Relaxed structures from a DFT study of P at the Σ11 (113)[1-10] symmetric tilt grain boundary in fcc Ag

They can include metastable forms and reference structures, such as a clean host or a free molecule. Learned potentials proposed many of the starting structures, and made any amorphous part.

A periodic cell (Ag107P), relaxed in r2SCAN:
108
Lattice="12.3151 0 0 0 12.3151 0 0 0 12.3151" pbc="T T T"
Ag 0.017 0.007 0.004
Ag 4.083 0.005 0.002
Ag 6.165 2.048 0.002
Ag 10.249 2.048 0.003
Ag 2.049 2.062 0.002
Ag 4.11 4.101 0.002
Ag 8.206 4.134 0.002
Ag 12.305 4.101 0.001
Ag 2.049 6.163 0.003
Ag 6.147 6.166 0.002
Ag 10.266 6.161 0.003
Ag 4.109 8.224 0.002
Ag 8.209 8.194 0.002
Ag 12.305 8.225 0.003
Ag 2.05 10.263 0.004
Ag 6.166 10.28 0.003
Ag 10.25 10.279 0.003
Ag 6.162 0.007 2.047
Ag 10.249 0.007 2.048
Ag 8.204 2.049 2.049
Ag 8.207 10.279 2.046
Ag 2.051 0.007 2.061
Ag 4.108 2.054 2.053
Ag 12.309 2.054 2.053
Ag 2.051 4.109 2.054
Ag 6.156 4.106 2.053
Ag 10.259 4.104 2.053
Ag 4.103 6.162 2.055
Ag 8.207 6.164 2.063
Ag 12.312 6.162 2.054
Ag 2.049 8.217 2.055
Ag 6.159 8.222 2.053
Ag 10.258 8.221 2.054
Ag 4.108 10.273 2.054
Ag 12.308 10.271 2.054
Ag 4.11 0.005 4.102
Ag 8.206 0.007 4.128
Ag 12.306 0.006 4.101
Ag 2.05 2.056 4.107
Ag 6.157 2.055 4.106
Ag 10.258 2.054 4.103
Ag 4.104 4.109 4.109
Ag 8.208 4.102 4.101
Ag 12.314 4.106 4.107
Ag 2.05 6.162 4.107
Ag 6.157 6.164 4.108
Ag 10.258 6.162 4.106
Ag 4.104 8.219 4.107
Ag 8.207 8.225 4.103
Ag 12.311 8.217 4.106
Ag 2.05 10.271 4.107
Ag 6.158 10.271 4.104
Ag 10.256 10.273 4.103
Ag 2.05 0.006 6.16
Ag 6.149 0.003 6.162
Ag 10.266 0.008 6.159
Ag 4.103 2.055 6.161
Ag 8.207 2.061 6.161
Ag 12.312 2.056 6.159
Ag 2.051 4.109 6.16
Ag 6.155 4.109 6.162
Ag 10.259 4.11 6.16
Ag 4.103 6.165 6.161
Ag 8.208 6.163 6.16
Ag 12.312 6.161 6.159
Ag 2.048 8.218 6.16
Ag 6.155 8.218 6.16
Ag 10.26 8.216 6.158
Ag 4.104 10.271 6.16
Ag 8.207 10.264 6.16
Ag 12.312 10.272 6.159
Ag 4.109 0.005 8.219
Ag 8.209 0.005 8.192
Ag 12.304 0.006 8.219
Ag 2.05 2.056 8.213
Ag 6.159 2.055 8.217
Ag 10.257 2.056 8.217
Ag 4.103 4.11 8.213
Ag 8.207 4.102 8.219
Ag 12.31 4.108 8.212
Ag 2.049 6.164 8.212
Ag 6.156 6.165 8.214
Ag 10.258 6.164 8.213
Ag 4.103 8.22 8.212
Ag 8.208 8.226 8.219
Ag 12.312 8.217 8.211
Ag 2.05 10.271 8.213
Ag 6.157 10.272 8.217
Ag 10.259 10.272 8.215
Ag 2.048 0.005 10.259
Ag 6.164 0.004 10.271
Ag 10.252 0.004 10.272
Ag 8.206 2.047 10.273
Ag 4.108 2.055 10.265
Ag 12.307 2.054 10.266
Ag 2.049 4.109 10.265
Ag 6.157 4.107 10.265
Ag 10.255 4.106 10.267
Ag 4.103 6.165 10.264
Ag 8.207 6.164 10.257
Ag 12.312 6.164 10.265
Ag 2.049 8.218 10.266
Ag 6.157 8.223 10.268
Ag 10.258 8.221 10.267
Ag 4.107 10.273 10.268
Ag 8.208 10.279 10.273
Ag 12.306 10.273 10.267
P 8.215 0.014 12.313

A periodic cell (Ag108P), relaxed in r2SCAN:
109
Lattice="12.3151 0 0 0 12.3151 0 0 0 12.3151" pbc="T T T"
P 2.043 2.067 2.026
Ag 4.429 2.047 2.059
Ag 8.209 2.054 2.053
Ag 11.977 2.052 2.064
Ag 6.218 4.159 2.052
Ag 10.196 4.163 2.051
Ag 2.048 4.446 2.061
Ag 4.161 6.223 2.055
Ag 8.207 6.189 2.051
Ag 12.255 6.229 2.051
Ag 2.051 8.21 2.053
Ag 6.186 8.212 2.053
Ag 10.231 8.214 2.05
Ag 4.159 10.196 2.054
Ag 8.208 10.233 2.053
Ag 12.261 10.205 2.05
Ag 2.059 11.997 2.061
Ag 6.221 12.26 2.054
Ag 10.193 12.259 2.053
Ag 4.117 4.115 4.117
Ag 8.21 4.126 4.126
Ag 12.3 4.118 4.118
Ag 6.167 6.164 4.122
Ag 10.253 6.168 4.123
Ag 4.125 8.208 4.129
Ag 8.209 8.21 4.121
Ag 12.293 8.215 4.127
Ag 6.164 10.255 4.124
Ag 10.253 10.257 4.123
Ag 4.117 12.304 4.118
Ag 8.209 12.297 4.127
Ag 12.303 12.307 4.12
Ag 6.223 2.054 4.164
Ag 10.195 2.055 4.168
Ag 2.05 6.226 4.167
Ag 2.054 10.199 4.163
Ag 2.051 2.053 4.419
Ag 4.156 2.057 6.215
Ag 8.208 2.054 6.19
Ag 12.261 2.055 6.22
Ag 6.165 4.118 6.166
Ag 10.253 4.12 6.169
Ag 2.049 4.157 6.22
Ag 4.12 6.163 6.167
Ag 8.209 6.165 6.17
Ag 12.297 6.165 6.168
Ag 2.051 8.213 6.189
Ag 6.167 8.208 6.168
Ag 10.252 8.211 6.171
Ag 4.12 10.254 6.166
Ag 8.208 10.256 6.168
Ag 12.299 10.256 6.168
Ag 2.051 12.265 6.219
Ag 6.164 12.303 6.165
Ag 10.255 12.304 6.168
Ag 2.051 2.053 8.212
Ag 6.186 2.054 8.206
Ag 10.231 2.054 8.208
Ag 4.123 4.125 8.207
Ag 8.208 4.121 8.212
Ag 12.293 4.125 8.213
Ag 2.05 6.189 8.208
Ag 6.165 6.164 8.212
Ag 10.253 6.166 8.213
Ag 4.118 8.209 8.209
Ag 8.209 8.21 8.211
Ag 12.299 8.212 8.213
Ag 2.052 10.232 8.206
Ag 6.165 10.255 8.209
Ag 10.252 10.258 8.21
Ag 4.125 12.297 8.202
Ag 8.209 12.301 8.211
Ag 12.293 12.298 8.208
Ag 4.165 2.052 10.19
Ag 8.207 2.054 10.232
Ag 12.253 2.05 10.197
Ag 2.051 4.164 10.195
Ag 2.051 8.212 10.232
Ag 2.052 12.254 10.188
Ag 6.161 4.117 10.253
Ag 10.255 4.119 10.257
Ag 4.117 6.165 10.253
Ag 8.209 6.164 10.254
Ag 12.298 6.166 10.255
Ag 6.165 8.21 10.251
Ag 10.251 8.213 10.253
Ag 4.12 10.257 10.252
Ag 8.208 10.257 10.252
Ag 12.297 10.26 10.254
Ag 6.163 12.303 10.251
Ag 10.252 12.304 10.255
Ag 2.055 2.044 11.962
Ag 6.214 2.052 12.259
Ag 10.196 2.053 12.258
Ag 4.109 4.11 12.303
Ag 8.206 4.123 12.294
Ag 12.307 4.111 12.308
Ag 2.048 6.224 12.256
Ag 6.162 6.163 12.297
Ag 10.255 6.164 12.297
Ag 4.122 8.209 12.293
Ag 8.208 8.211 12.299
Ag 12.294 8.217 12.292
Ag 2.052 10.205 12.261
Ag 6.163 10.256 12.297
Ag 10.252 10.26 12.298
Ag 4.116 12.306 12.301
Ag 8.206 12.298 12.293
Ag 12.303 12.311 12.305

A periodic cell (Ag109P), relaxed in r2SCAN with the first 15 atoms held:
110
Lattice="7.2568 4.8136 0 -7.2568 4.8136 0 0 0 27.5464" pbc="T T T"
Ag -2.177 2.419 0
Ag 0.725 2.419 0
Ag 3.628 2.42 0
Ag -0.726 7.233 0
Ag 2.177 7.233 0
Ag -5.08 5.034 1.37
Ag -2.177 5.034 1.37
Ag 0.726 5.034 1.37
Ag 3.628 5.034 1.37
Ag 6.531 5.034 1.37
Ag -5.08 5.034 26.176
Ag -2.177 5.034 26.176
Ag 0.726 5.034 26.176
Ag 3.628 5.034 26.176
Ag 6.531 5.034 26.176
Ag -3.629 2.835 2.526
Ag -0.724 2.835 2.526
Ag 2.177 2.834 2.525
Ag -2.177 7.647 2.522
Ag 0.727 7.648 2.525
Ag 0.727 0.651 3.82
Ag -3.627 5.465 3.821
Ag -0.726 5.465 3.821
Ag 2.177 5.464 3.82
Ag 5.08 5.467 3.817
Ag -2.176 3.269 5.019
Ag 0.731 3.27 5.023
Ag 3.633 3.268 5.016
Ag -0.728 8.081 5.016
Ag 2.174 8.083 5.023
Ag -0.722 1.087 6.275
Ag -5.077 5.901 6.281
Ag -2.176 5.901 6.29
Ag 0.724 5.901 6.281
Ag 3.627 5.9 6.275
Ag -3.631 3.712 7.497
Ag -0.721 3.712 7.497
Ag 2.186 3.707 7.506
Ag 5.081 3.714 7.502
Ag 0.718 8.52 7.506
Ag -2.176 1.544 8.733
Ag 0.725 1.512 8.755
Ag -3.626 6.336 8.772
Ag -0.726 6.336 8.772
Ag 2.18 6.326 8.755
Ag -5.079 4.117 9.97
Ag 0.727 4.117 9.969
Ag 3.629 4.136 9.972
Ag -2.176 4.151 9.973
Ag -0.725 8.95 9.972
Ag -0.734 1.945 11.26
Ag 2.154 1.928 11.257
Ag 0.751 6.742 11.257
Ag -2.176 6.806 11.301
Ag 3.64 6.758 11.26
P 5.08 4.621 12.281
Ag -6.569 4.548 12.421
Ag 2.217 4.549 12.42
Ag -3.642 4.567 12.403
Ag -0.71 4.567 12.402
Ag -2.176 2.406 13.773
Ag 0.737 2.382 13.789
Ag -3.648 7.128 13.796
Ag -0.703 7.127 13.796
Ag 2.169 7.196 13.789
Ag 5.082 4.566 14.952
Ag -6.516 4.568 15.162
Ag -3.621 4.559 15.155
Ag -0.729 4.558 15.155
Ag 2.166 4.568 15.162
Ag -0.736 1.941 16.293
Ag 2.178 1.951 16.31
Ag -2.175 6.781 16.29
Ag 0.728 6.765 16.31
Ag 3.643 6.755 16.293
Ag 3.652 4.148 17.546
Ag -0.746 8.961 17.546
Ag -5.076 4.133 17.603
Ag -2.175 4.142 17.6
Ag 0.725 4.133 17.603
Ag -2.176 1.524 18.8
Ag 0.72 1.515 18.792
Ag -3.626 6.341 18.788
Ag -0.725 6.341 18.788
Ag 2.186 6.329 18.792
Ag 2.188 3.706 20.042
Ag 5.081 3.709 20.038
Ag 0.718 8.52 20.042
Ag -3.628 3.706 20.057
Ag -0.724 3.706 20.057
Ag -0.725 1.083 21.268
Ag -5.079 5.897 21.262
Ag -2.176 5.901 21.261
Ag 0.727 5.897 21.262
Ag 3.63 5.896 21.268
Ag -2.176 3.268 22.531
Ag 0.73 3.266 22.527
Ag 3.633 3.267 22.526
Ag -0.728 8.08 22.526
Ag 2.175 8.08 22.527
Ag 0.727 0.649 23.729
Ag -3.628 5.465 23.727
Ag -0.725 5.465 23.727
Ag 2.177 5.463 23.729
Ag 5.08 5.464 23.73
Ag -3.628 2.833 25.023
Ag -0.725 2.833 25.023
Ag 2.179 2.833 25.022
Ag -2.177 7.648 25.026
Ag 0.724 7.646 25.022

A periodic cell (Ag110P), relaxed in r2SCAN with the first 15 atoms held:
111
Lattice="7.2568 4.8136 0 -7.2568 4.8136 0 0 0 27.5464" pbc="T T T"
Ag -2.177 2.419 0
Ag 0.725 2.419 0
Ag 3.628 2.42 0
Ag -0.726 7.233 0
Ag 2.177 7.233 0
Ag -5.08 5.034 1.37
Ag -2.177 5.034 1.37
Ag 0.726 5.034 1.37
Ag 3.628 5.034 1.37
Ag 6.531 5.034 1.37
Ag -5.08 5.034 26.176
Ag -2.177 5.034 26.176
Ag 0.726 5.034 26.176
Ag 3.628 5.034 26.176
Ag 6.531 5.034 26.176
Ag -3.626 2.837 2.507
Ag -0.723 2.836 2.507
Ag 2.178 2.837 2.506
Ag -2.178 7.65 2.507
Ag 0.725 7.651 2.507
Ag 0.73 0.658 3.802
Ag -3.631 5.472 3.802
Ag -0.726 5.471 3.802
Ag 2.178 5.474 3.794
Ag 5.083 5.471 3.802
Ag -2.175 3.279 4.988
Ag 0.728 3.278 4.985
Ag 3.629 3.278 4.985
Ag -0.725 8.093 4.988
Ag 2.179 8.093 4.991
Ag -0.719 1.1 6.25
Ag -2.18 5.914 6.25
Ag 0.728 5.913 6.241
Ag 3.63 5.913 6.241
Ag -5.078 5.92 6.257
Ag -3.626 3.731 7.448
Ag -0.714 3.723 7.444
Ag 2.179 3.726 7.444
Ag 5.073 3.723 7.444
Ag 0.729 8.545 7.448
Ag -2.181 1.549 8.694
Ag 0.73 1.55 8.733
Ag -3.627 6.364 8.733
Ag -0.716 6.362 8.694
Ag 2.18 6.358 8.695
Ag -5.077 4.165 9.908
Ag -2.144 4.177 9.873
Ag 0.743 4.156 9.912
Ag 3.617 4.156 9.912
Ag -0.753 8.991 9.873
Ag -0.75 2.021 11.202
Ag 2.18 1.992 11.226
Ag -2.146 6.834 11.202
Ag 0.738 6.783 11.168
Ag 3.623 6.784 11.168
Ag -6.69 4.515 12.28
Ag -3.463 4.515 12.28
Ag -0.691 4.648 12.368
Ag 2.18 4.64 12.374
Ag 5.052 4.648 12.368
Ag -2.207 2.368 13.775
Ag 0.589 2.619 13.768
Ag 3.772 2.619 13.769
P -5.077 5.57 13.789
Ag -0.69 7.182 13.775
Ag 2.18 7.168 13.776
Ag -0.688 4.646 15.179
Ag 2.18 4.633 15.169
Ag 5.048 4.646 15.179
Ag -6.696 4.503 15.275
Ag -3.457 4.503 15.275
Ag -0.75 2.018 16.343
Ag 2.18 1.985 16.325
Ag -2.147 6.831 16.343
Ag 0.739 6.775 16.383
Ag 3.621 6.775 16.383
Ag -5.077 4.157 17.642
Ag 0.743 4.151 17.635
Ag 3.616 4.151 17.635
Ag -2.141 4.172 17.679
Ag -0.756 8.985 17.679
Ag 0.729 1.544 18.815
Ag -3.626 6.358 18.815
Ag -2.18 1.544 18.854
Ag -0.718 6.357 18.854
Ag 2.179 6.353 18.856
Ag -3.627 3.727 20.101
Ag -0.713 3.72 20.105
Ag 2.179 3.722 20.103
Ag 5.071 3.72 20.105
Ag 0.728 8.54 20.101
Ag -0.717 1.096 21.299
Ag -5.078 5.916 21.29
Ag -2.181 5.91 21.298
Ag 0.728 5.91 21.306
Ag 3.63 5.91 21.306
Ag -2.176 3.275 22.559
Ag 0.729 3.275 22.562
Ag 3.628 3.275 22.562
Ag -0.724 8.089 22.559
Ag 2.179 8.09 22.558
Ag 0.731 0.655 23.745
Ag -3.632 5.469 23.745
Ag -0.726 5.471 23.745
Ag 2.178 5.473 23.75
Ag 5.082 5.471 23.745
Ag -3.627 2.836 25.039
Ag -0.722 2.832 25.039
Ag 2.178 2.836 25.041
Ag -2.178 7.646 25.039
Ag 0.725 7.649 25.039

A periodic cell (Ag109P), relaxed in r2SCAN with the first 15 atoms held:
110
Lattice="7.2568 4.8136 0 -7.2568 4.8136 0 0 0 27.5464" pbc="T T T"
Ag -2.177 2.419 0
Ag 0.725 2.419 0
Ag 3.628 2.42 0
Ag -0.726 7.233 0
Ag 2.177 7.233 0
Ag -5.08 5.034 1.37
Ag -2.177 5.034 1.37
Ag 0.726 5.034 1.37
Ag 3.628 5.034 1.37
Ag 6.531 5.034 1.37
Ag -5.08 5.034 26.176
Ag -2.177 5.034 26.176
Ag 0.726 5.034 26.176
Ag 3.628 5.034 26.176
Ag 6.531 5.034 26.176
Ag -3.632 2.835 2.524
Ag -0.726 2.835 2.521
Ag 2.18 2.835 2.524
Ag -2.175 7.647 2.521
Ag 0.723 7.647 2.521
Ag 0.727 0.654 3.81
Ag -3.628 5.466 3.815
Ag -0.726 5.465 3.818
Ag 2.175 5.466 3.815
Ag 5.077 5.467 3.81
Ag -2.18 3.272 5.015
Ag 0.727 3.272 5.015
Ag 3.631 3.267 5.021
Ag -0.727 8.089 5.019
Ag 2.172 8.081 5.021
Ag -0.727 1.102 6.26
Ag -5.085 5.889 6.276
Ag -2.177 5.899 6.284
Ag 0.723 5.9 6.284
Ag 3.631 5.889 6.276
Ag -3.63 3.688 7.497
Ag -0.727 3.714 7.501
Ag 2.175 3.688 7.497
Ag 5.082 3.707 7.5
Ag 0.721 8.52 7.5
Ag -2.166 1.513 8.763
Ag 0.711 1.513 8.763
Ag -3.65 6.315 8.753
Ag 2.195 6.315 8.753
Ag -0.727 6.353 8.772
P -0.73 8.958 9.934
Ag -5.095 4.13 9.956
Ag -2.186 4.139 9.957
Ag 0.731 4.139 9.957
Ag 3.64 4.13 9.956
Ag -0.727 1.965 11.254
Ag 2.188 1.969 11.258
Ag -2.174 6.761 11.257
Ag 0.719 6.761 11.257
Ag 3.614 6.782 11.259
Ag -6.548 4.562 12.383
Ag -3.639 4.579 12.403
Ag -0.728 4.563 12.403
Ag 2.184 4.579 12.403
Ag 5.092 4.562 12.383
Ag -2.18 2.362 13.772
Ag 0.724 2.362 13.772
Ag -3.626 7.189 13.777
Ag -0.728 7.161 13.789
Ag 2.171 7.189 13.777
Ag -6.534 4.565 15.127
Ag -3.629 4.568 15.146
Ag -0.727 4.559 15.148
Ag 2.174 4.568 15.147
Ag 5.079 4.565 15.127
Ag -0.727 1.95 16.301
Ag 2.174 1.953 16.298
Ag -2.18 6.766 16.303
Ag 0.725 6.766 16.303
Ag 3.628 6.767 16.298
Ag -5.085 4.139 17.587
Ag -2.179 4.136 17.591
Ag 0.725 4.136 17.591
Ag 3.631 4.139 17.587
Ag -0.727 8.953 17.582
Ag -2.177 1.519 18.79
Ag 0.723 1.52 18.79
Ag -3.63 6.333 18.79
Ag -0.727 6.334 18.789
Ag 2.176 6.333 18.79
Ag -3.631 3.704 20.053
Ag -0.727 3.704 20.053
Ag 2.178 3.704 20.053
Ag 5.082 3.703 20.052
Ag 0.721 8.517 20.052
Ag -0.727 1.083 21.266
Ag -5.082 5.894 21.267
Ag -2.177 5.897 21.266
Ag 0.724 5.897 21.266
Ag 3.628 5.894 21.267
Ag -2.178 3.265 22.53
Ag 0.725 3.265 22.53
Ag 3.629 3.266 22.53
Ag -0.726 8.079 22.533
Ag 2.175 8.08 22.53
Ag 0.723 0.649 23.729
Ag -3.629 5.464 23.728
Ag -0.726 5.465 23.729
Ag 2.177 5.464 23.728
Ag 5.081 5.462 23.729
Ag -3.628 2.832 25.025
Ag -0.726 2.832 25.026
Ag 2.176 2.832 25.025
Ag -2.177 7.647 25.025
Ag 0.725 7.647 25.025

A periodic cell (Ag109P), relaxed in r2SCAN with the first 15 atoms held:
110
Lattice="7.2568 4.8136 0 -7.2568 4.8136 0 0 0 27.5464" pbc="T T T"
Ag -2.177 2.419 0
Ag 0.725 2.419 0
Ag 3.628 2.42 0
Ag -0.726 7.233 0
Ag 2.177 7.233 0
Ag -5.08 5.034 1.37
Ag -2.177 5.034 1.37
Ag 0.726 5.034 1.37
Ag 3.628 5.034 1.37
Ag 6.531 5.034 1.37
Ag -5.08 5.034 26.176
Ag -2.177 5.034 26.176
Ag 0.726 5.034 26.176
Ag 3.628 5.034 26.176
Ag 6.531 5.034 26.176
Ag -3.628 2.834 2.525
Ag -0.726 2.834 2.525
Ag 2.176 2.833 2.524
Ag -2.177 7.647 2.519
Ag 0.726 7.647 2.524
Ag 0.728 0.652 3.818
Ag -3.626 5.463 3.818
Ag -0.729 5.464 3.818
Ag 2.174 5.466 3.818
Ag 5.08 5.464 3.817
Ag -2.177 3.268 5.018
Ag 0.726 3.27 5.016
Ag 3.628 3.269 5.007
Ag -0.725 8.083 5.007
Ag 2.176 8.083 5.016
Ag -0.723 1.089 6.278
Ag -5.077 5.897 6.284
Ag -2.177 5.904 6.284
Ag 0.722 5.897 6.284
Ag 3.625 5.902 6.278
Ag -3.63 3.706 7.494
Ag -0.725 3.706 7.494
Ag 2.184 3.697 7.489
Ag 5.079 3.715 7.476
Ag 0.718 8.511 7.489
Ag -2.177 1.521 8.759
Ag 0.732 1.511 8.762
Ag -3.62 6.335 8.769
Ag -0.735 6.335 8.769
Ag 2.17 6.324 8.762
Ag -2.177 4.128 9.947
Ag -5.092 4.122 9.951
Ag 0.737 4.122 9.951
Ag 3.634 4.139 9.951
Ag -0.732 8.952 9.95
Ag 2.198 1.967 11.249
Ag 0.703 6.781 11.249
Ag -0.72 1.95 11.256
Ag 3.622 6.763 11.256
P -2.18 6.739 11.381
Ag 5.079 4.534 12.384
Ag -6.506 4.593 12.405
Ag -3.614 4.579 12.394
Ag -0.741 4.579 12.394
Ag 2.15 4.593 12.405
Ag -2.178 2.352 13.763
Ag 0.72 2.39 13.768
Ag -3.639 7.19 13.784
Ag -0.717 7.19 13.784
Ag 2.181 7.204 13.768
Ag -6.538 4.576 15.144
Ag -3.627 4.564 15.148
Ag -0.73 4.564 15.148
Ag 2.182 4.576 15.144
Ag 5.079 4.574 15.141
Ag -0.727 1.958 16.298
Ag 2.18 1.958 16.288
Ag -2.178 6.772 16.302
Ag 0.721 6.771 16.288
Ag 3.628 6.772 16.298
Ag -5.082 4.142 17.593
Ag -2.178 4.142 17.596
Ag 0.726 4.142 17.593
Ag 3.627 4.144 17.593
Ag -0.726 8.957 17.593
Ag -2.178 1.523 18.787
Ag 0.727 1.527 18.787
Ag -3.629 6.339 18.793
Ag -0.726 6.339 18.793
Ag 2.174 6.34 18.787
Ag -3.628 3.706 20.054
Ag -0.728 3.706 20.054
Ag 2.178 3.707 20.054
Ag 5.079 3.707 20.051
Ag 0.724 8.521 20.054
Ag -0.727 1.085 21.263
Ag -5.079 5.898 21.266
Ag -2.178 5.898 21.268
Ag 0.724 5.898 21.266
Ag 3.628 5.899 21.263
Ag -2.177 3.269 22.531
Ag 0.725 3.267 22.529
Ag 3.63 3.268 22.53
Ag -0.728 8.081 22.53
Ag 2.176 8.081 22.529
Ag 0.725 0.65 23.73
Ag -3.628 5.464 23.731
Ag -0.727 5.464 23.731
Ag 2.177 5.464 23.73
Ag 5.079 5.463 23.727
Ag -3.629 2.834 25.023
Ag -0.725 2.835 25.023
Ag 2.18 2.834 25.021
Ag -2.177 7.647 25.026
Ag 0.723 7.648 25.021

A periodic cell (Ag109P), relaxed in r2SCAN with the first 15 atoms held:
110
Lattice="7.2568 4.8136 0 -7.2568 4.8136 0 0 0 27.5464" pbc="T T T"
Ag -2.177 2.419 0
Ag 0.725 2.419 0
Ag 3.628 2.42 0
Ag -0.726 7.233 0
Ag 2.177 7.233 0
Ag -5.08 5.034 1.37
Ag -2.177 5.034 1.37
Ag 0.726 5.034 1.37
Ag 3.628 5.034 1.37
Ag 6.531 5.034 1.37
Ag -5.08 5.034 26.176
Ag -2.177 5.034 26.176
Ag 0.726 5.034 26.176
Ag 3.628 5.034 26.176
Ag 6.531 5.034 26.176
Ag -3.628 2.834 2.522
Ag -0.726 2.834 2.521
Ag 2.178 2.834 2.522
Ag -2.178 7.648 2.522
Ag 0.726 7.647 2.521
Ag 0.726 0.65 3.817
Ag -3.628 5.463 3.816
Ag -0.726 5.464 3.817
Ag 2.176 5.465 3.819
Ag 5.08 5.465 3.819
Ag -2.178 3.268 5.019
Ag 0.725 3.267 5.019
Ag 3.628 3.268 5.013
Ag -0.725 8.081 5.019
Ag 2.178 8.081 5.019
Ag -0.723 1.086 6.282
Ag -5.077 5.897 6.279
Ag -2.18 5.897 6.279
Ag 0.723 5.899 6.282
Ag 3.628 5.899 6.282
Ag -3.628 3.706 7.498
Ag -0.726 3.707 7.492
Ag 2.177 3.708 7.486
Ag 5.08 3.708 7.486
Ag 0.726 8.52 7.492
Ag -2.174 1.525 8.758
Ag 0.73 1.521 8.76
Ag -3.628 6.342 8.758
Ag -0.729 6.334 8.76
Ag 2.174 6.339 8.758
Ag 3.628 4.153 9.944
Ag -5.08 4.139 9.962
Ag -2.177 4.139 9.962
Ag 0.729 4.129 9.954
Ag -0.729 8.942 9.954
Ag -0.722 1.936 11.257
Ag 2.179 1.953 11.252
Ag 0.722 6.749 11.257
Ag -2.179 6.767 11.252
Ag 3.628 6.78 11.261
Ag -6.547 4.545 12.401
Ag -0.71 4.545 12.401
Ag -3.628 4.585 12.414
Ag 2.184 4.567 12.402
Ag 5.073 4.567 12.402
Ag 0.752 2.344 13.776
Ag -2.166 2.376 13.775
P 3.629 2.453 13.771
Ag -0.751 7.158 13.776
Ag 2.166 7.19 13.775
Ag -6.546 4.543 15.149
Ag -0.71 4.543 15.149
Ag -3.628 4.579 15.145
Ag 2.183 4.565 15.148
Ag 5.075 4.565 15.148
Ag -0.723 1.935 16.292
Ag 2.181 1.949 16.296
Ag 0.723 6.749 16.292
Ag -2.181 6.763 16.296
Ag 3.629 6.776 16.289
Ag -5.079 4.138 17.59
Ag -2.178 4.138 17.59
Ag 0.73 4.127 17.596
Ag 3.629 4.15 17.606
Ag -0.73 8.941 17.596
Ag -2.172 1.525 18.79
Ag 0.731 1.52 18.788
Ag -3.628 6.339 18.79
Ag -0.73 6.333 18.788
Ag 2.173 6.338 18.79
Ag -3.628 3.703 20.054
Ag -0.725 3.706 20.056
Ag 2.178 3.706 20.064
Ag 5.079 3.706 20.064
Ag 0.726 8.519 20.056
Ag -0.723 1.085 21.266
Ag -5.076 5.896 21.268
Ag -2.18 5.896 21.268
Ag 0.723 5.899 21.266
Ag 3.629 5.897 21.263
Ag -2.178 3.267 22.529
Ag 0.727 3.266 22.531
Ag 3.628 3.266 22.535
Ag -0.726 8.079 22.531
Ag 2.178 8.08 22.529
Ag 0.727 0.648 23.729
Ag -3.628 5.462 23.731
Ag -0.727 5.461 23.729
Ag 2.178 5.463 23.727
Ag 5.079 5.463 23.727
Ag -3.628 2.833 25.024
Ag -0.725 2.834 25.025
Ag 2.178 2.834 25.026
Ag -2.178 7.647 25.026
Ag 0.725 7.647 25.025

A periodic cell (Ag110P), relaxed in r2SCAN with the first 15 atoms held:
111
Lattice="7.2568 4.8136 0 -7.2568 4.8136 0 0 0 27.5464" pbc="T T T"
Ag -2.177 2.419 0
Ag 0.725 2.419 0
Ag 3.628 2.42 0
Ag -0.726 7.233 0
Ag 2.177 7.233 0
Ag -5.08 5.034 1.37
Ag -2.177 5.034 1.37
Ag 0.726 5.034 1.37
Ag 3.628 5.034 1.37
Ag 6.531 5.034 1.37
Ag -5.08 5.034 26.176
Ag -2.177 5.034 26.176
Ag 0.726 5.034 26.176
Ag 3.628 5.034 26.176
Ag 6.531 5.034 26.176
Ag -3.627 2.865 2.498
Ag -0.724 2.864 2.498
Ag 2.176 2.864 2.498
Ag -2.178 7.679 2.498
Ag 0.726 7.681 2.502
Ag 0.726 0.739 3.806
Ag -3.633 5.548 3.794
Ag -0.725 5.545 3.787
Ag 2.178 5.545 3.787
Ag 5.085 5.548 3.794
Ag -5.076 3.391 4.955
Ag -2.165 3.384 4.954
Ag 0.726 3.384 4.961
Ag 3.618 3.384 4.955
Ag -0.728 8.204 4.955
Ag -2.173 6.069 6.219
Ag 0.727 6.063 6.212
Ag 3.626 6.069 6.219
Ag -0.726 1.263 6.263
Ag -5.078 6.076 6.263
Ag -3.592 3.91 7.37
Ag -0.709 3.902 7.422
Ag 2.163 3.902 7.422
Ag 5.046 3.91 7.37
Ag 0.727 8.711 7.388
Ag -2.195 1.816 8.73
Ag 0.727 1.784 8.74
Ag -3.608 6.629 8.73
Ag -0.718 6.561 8.672
Ag 2.172 6.561 8.672
Ag -4.936 4.313 9.744
Ag 6.39 4.314 9.744
Ag -2.16 4.474 9.874
Ag 0.727 4.456 9.883
Ag 3.614 4.474 9.874
P 0.727 0.65 11.21
Ag -0.86 2.517 11.333
Ag 2.314 2.518 11.334
Ag -2.145 7.087 11.277
Ag 0.727 7.071 11.258
Ag 3.599 7.087 11.277
Ag -4.883 4.516 12.742
Ag 6.337 4.516 12.742
Ag -2.12 4.621 12.682
Ag 0.727 4.615 12.676
Ag 3.574 4.621 12.683
Ag 0.727 2.008 13.85
Ag -2.216 2.034 13.867
Ag -3.587 6.848 13.867
Ag -0.709 6.806 13.877
Ag 2.163 6.806 13.877
Ag -0.712 4.222 15.147
Ag 2.165 4.222 15.147
Ag 0.727 9.045 15.125
Ag -3.599 4.249 15.178
Ag 5.053 4.249 15.178
Ag -0.724 1.65 16.337
Ag 2.177 1.65 16.337
Ag -2.166 6.47 16.369
Ag 0.727 6.467 16.364
Ag 3.619 6.469 16.369
Ag -5.083 3.882 17.607
Ag -2.168 3.875 17.614
Ag 0.726 3.88 17.615
Ag 3.621 3.875 17.614
Ag -0.72 8.695 17.607
Ag 0.726 1.297 18.819
Ag -3.634 6.103 18.824
Ag -0.725 6.105 18.831
Ag 2.178 6.105 18.831
Ag 5.087 6.103 18.824
Ag -3.629 3.518 20.072
Ag -0.724 3.517 20.076
Ag 2.177 3.517 20.076
Ag 5.081 3.518 20.072
Ag 0.726 8.333 20.072
Ag -0.721 0.932 21.289
Ag -5.084 5.745 21.289
Ag -2.178 5.747 21.288
Ag 0.726 5.749 21.292
Ag 3.63 5.748 21.288
Ag -2.175 3.153 22.546
Ag 0.726 3.157 22.549
Ag 3.627 3.153 22.546
Ag -0.725 7.969 22.547
Ag 2.177 7.969 22.547
Ag 0.726 0.574 23.743
Ag -3.63 5.387 23.738
Ag -0.727 5.387 23.74
Ag 2.179 5.387 23.74
Ag 5.081 5.387 23.738
Ag -3.627 2.804 25.034
Ag -0.725 2.803 25.036
Ag 2.176 2.802 25.037
Ag -2.178 7.617 25.034
Ag 0.726 7.618 25.036
